With DFT-r2SCAN, we obtain for a Zn atom (neighbours O at 1.87, 2.00, 2.04 and 2.15 Å; nearest metal In at 3.11 Å; 2.43 Å from the defect) at interstitial H (charge +1; as a hydroxyl; nearest metals Zn at 2.4 Å, Zn at 2.5 Å, In at 2.6 Å, Ga at 2.6 Å and Ga at 2.8 Å) in a-In–Ga–Zn–O with cation ratio In:Ga:Zn = 4:1:1 (remark: such values missed their lab check; a learned potential made the glass) a ⁶⁷Zn quadrupolar coupling constant C_Q of -28.6 MHz and an electric-field-gradient (EFG) asymmetry η of 0.37.